| compound | symmetry | method | slope of ln(magnetic moment) vs. ln(volume) | bulk modulus [GPa] |
|---|---|---|---|---|
| CoPd5 | Cmmm | DFT-r2SCAN | 0.23 | 180 |
| Fe4Co | I4/mmm | DFT-r2SCAN | 0.44 | 192 |
| Sc8Ni3 | C2/m | DFT-r2SCAN | 8.71 | 77.0 |
| Ba2LaTi2O7 | I4/mmm | r2SCAN+U | 0.90 | 136 |
| Ti6RhGa | Amm2 | DFT-r2SCAN | 2.01 | 128 |
| NiCoAsO6 | P-31c | r2SCAN+U | 0.05 | 164 |
| cubic BaVO3 | - | r2SCAN+U | 1.06 | 184 |
| Ba2CaAsO6 | Fm-3m | DFT-r2SCAN | 0.21 | 121 |
| SrMn2O6 | P-31m | r2SCAN+U | 0.95 | 96.3 |
| Na5(CN2)3 | Im-3m | DFT-r2SCAN | 0.08 | 49.0 |
| Sc9GaAl2 | P4/mmm | DFT-r2SCAN | 0.61 | 65.5 |
| Zr2Cu3Zn | P63/mmc | DFT-r2SCAN | 3.00 | 119 |
| MnFe4 | Fmmm | DFT-r2SCAN | 1.00 | 107 |
| LaNi4Ir | Cmmm | DFT-r2SCAN | 3.60 | 158 |
| Ba3Fe2Ge4O14 | C2 | r2SCAN+U | 0.08 | 88.5 |
| Ta2NbTe2Se4 | P3m1 | r2SCAN+rVV10 | 0.53 | 30.9 |